According to r²SCAN+rVV10//rev-vdW-DF2, the reaction MoCpN* → Mo(Cp)* + N* on Mo(111) (remark: the same calculation in rev-vdW-DF2 missed its lab check) has an activation barrier from the adsorbed reactant of 0.87 eV. According to optB88-vdW//rev-vdW-DF2, Rh(CH2CHCH2)2* → Rh(CH2CHCH2)* + CH2CHCH2* on Al/Rh-terminated RhAl(110) (remark: the same calculation in rev-vdW-DF2 missed its lab check) has an activation barrier from the adsorbed reactant of 0.51 eV. At the r²SCAN+rVV10//rev-vdW-DF2 level, *CH3NCH → *CH2NCH + *H on the Al/Ir-terminated IrAl(110) facet (remark: the same calculation in rev-vdW-DF2 missed its lab check) shows an activation barrier from the adsorbed reactant of 1.12 eV. According to r²SCAN+rVV10//rev-vdW-DF2, CH3CH(O)CH2NCH* ⟶ CH3CH(O)CH2NC* + H* at the Ni-terminated (100) facet of δ-phase Ni2Si (lattice constants b < a < c) (remark: the same calculation in rev-vdW-DF2 missed its lab check) has an activation barrier from the adsorbed reactant of 0.88 eV. At the rev-vdW-DF2 level, SiHF2_ads → SiHF_ads + F_ads on silicon-terminated TaSi2(10-12) (remark: this method missed its lab check; the surface itself rearranges) shows an activation barrier from the adsorbed reactant of 0.25 eV. According to r²SCAN+rVV10//rev-vdW-DF2, the reaction Ru(cyclo[C(CHCH3)CHCHCHCH])* → Ru* + cyclo[C(CHCH3)CHCHCHCH]* on Al-terminated RuAl(100) precovered with 7.4 Al per nm² (1.07 nm² cell) (remark: the same calculation in rev-vdW-DF2 missed its lab check on clean surfaces' barriers; a lower path, on which other bonds change too, may exist; only an estimate, as no saddle converged) has an activation barrier from the adsorbed reactant of 2.33 eV. At the optB88-vdW//rev-vdW-DF2 level, the reaction Al(C2H5)3* → Al(C2H5)2* + C2H5* on Al/Ni-terminated NiAl(110) precovered with 3.2 C2H5 per nm² (0.94 nm² cell) (remark: the same calculation in rev-vdW-DF2 missed its lab check on clean surfaces' barriers; the saddle has no imaginary mode on a rigid slab) shows an activation barrier from the adsorbed reactant of 0.15 eV, an energy of the transition state relative to the gas-phase reactant of -0.88 eV and an energy of the transition state less that on the clean surface, both relative to the gas of 0.10 eV. According to rev-vdW-DF2, the C6H6* → c-[CCHCHCHCHCH]* + H* step on the Rh(211) slab (remark: this method missed its lab check) has an activation barrier from the adsorbed reactant of 0.89 eV and an energy of the transition state relative to the gas-phase reactant of -1.66 eV. At the r²SCAN+rVV10//rev-vdW-DF2 level, the reaction BC* → B* + C* on Si-terminated tetragonal MoSi2(112) (remark: the same calculation in rev-vdW-DF2 missed its lab check; the saddle has no imaginary mode on a rigid slab; the surface itself rearranges) shows an activation barrier from the adsorbed reactant of 2.13 eV. According to rev-vdW-DF2, *CH3CH2CH → *CH3CH2C + *H on the Al/Sc-terminated Al3Sc(111) facet (remark: this method missed its lab check) has an activation barrier from the adsorbed reactant of 1.29 eV. At the RPBE//rev-vdW-DF2 level, *SiClN(CH3)2 → *SiN(CH3)2 + *Cl on the Si/Ti-terminated Ti5Si3(0001) facet (remark: the program warned about an electronic state; its magnetic state may differ from rev-vdW-DF2's) shows an activation barrier from the adsorbed reactant of 1.00 eV. At the rev-vdW-DF2 level, CO(ads) → C(ads) + O(ads) on Ru(10-11) (remark: this method missed its lab check) shows an activation barrier from the adsorbed reactant of 1.51 eV and an energy of the transition state relative to the gas-phase reactant of -0.68 eV. At the RPBE//rev-vdW-DF2 level, the reaction COOH* → COH* + O* on Ni(111) shows an activation barrier from the adsorbed reactant of 1.37 eV. According to rev-vdW-DF2, the elementary step Al(CH3CH(CH2)CH3)I2* → I* + Al(CH3CH(CH2)CH3)I* on the Al termination of Al3Ti(110) (remark: this method missed its lab check; an adsorbate has partly split) has an activation barrier from the adsorbed reactant of 0.05 eV. At the r²SCAN+rVV10//rev-vdW-DF2 level, the H-elimination step cyclo[C(O)CH2CH2CHCHCH2CH2CH]* → cyclo[C(O)CH2CHCHCHCH2CH2CH]* + H* on an Cu(111) slab (remark: the same calculation in rev-vdW-DF2 missed its lab check) shows an activation barrier from the adsorbed reactant of 0.79 eV. According to RPBE//rev-vdW-DF2, the reaction cyclo[C(CH3)CH2CH2CHCH]* → MeCpH* + H* on Ir(111) (MeCpH: 1-methylcyclopentadiene) has an activation barrier from the adsorbed reactant of 0.44 eV. At the rev-vdW-DF2 level, SiClI2* → SiI2* + Cl* on the Si-terminated C54-TiSi2(111) surface (remark: this method missed its lab check) shows an activation barrier from the adsorbed reactant of 0.24 eV. At the RPBE//rev-vdW-DF2 level, the reaction CCCC* → 2 C2* on Ru/Si-terminated CsCl-type RuSi(110) (remark: the surface itself rearranges) shows an activation barrier from the adsorbed reactant of 1.10 eV. At the r²SCAN+rVV10//rev-vdW-DF2 level, AlClI2_ads → AlClI_ads + I_ads on aluminum-terminated Al3Ta(110) (remark: the same calculation in rev-vdW-DF2 missed its lab check) shows an activation barrier from the adsorbed reactant of 0.44 eV and an energy of the transition state relative to the gas-phase reactant of -2.24 eV. At the RPBE//rev-vdW-DF2 level, *CH3CCHCCH → *CH2CCHCCH + *H on the Al/Co-terminated CoAl(110) facet shows an activation barrier from the adsorbed reactant of 0.93 eV. At the r²SCAN+rVV10//rev-vdW-DF2 level, the reaction Cu(dmap)2* → Cu(CH3N(CH3)CH2CH(CH2)O)(dmap)* + H* on Al-terminated θ-CuAl2(001) precovered with 5.5 CH3 per nm² (1.83 nm² cell, dmap: 1-dimethylamino-2-propoxide) (remark: the same calculation in rev-vdW-DF2 missed its lab check on clean surfaces' barriers; the surface itself rearranges; the layer rearranges into a higher form than its reference, and a lower one may exist) shows an activation barrier from the adsorbed reactant of 1.68 eV and an energy of the transition state relative to the gas-phase reactant of -2.12 eV. According to RPBE//rev-vdW-DF2, the reaction CHCCHCHCCH* → CHCCHCHC* + CH* on W(110) has an activation barrier from the adsorbed reactant of 1.13 eV and an energy of the transition state relative to the gas-phase reactant of -5.92 eV. At the optB88-vdW//rev-vdW-DF2 level, Co(acac)2 → Co(acac) + acac (all species adsorbed on Co(0001)) (acac: acetylacetonate) (remark: the same calculation in rev-vdW-DF2 missed its lab check; it probably has a faster way to split; only an estimate, as no saddle converged) shows an activation barrier from the adsorbed reactant of 1.38 eV and an energy of the transition state relative to the gas-phase reactant of -1.13 eV. According to r²SCAN+rVV10//rev-vdW-DF2, the dissociation of adsorbed MoO(OH)N into adsorbed MoO2N and H on Mo/N-terminated β-Mo2N(001) (remark: the same calculation in rev-vdW-DF2 missed its lab check) has an activation barrier from the adsorbed reactant of 1.18 eV.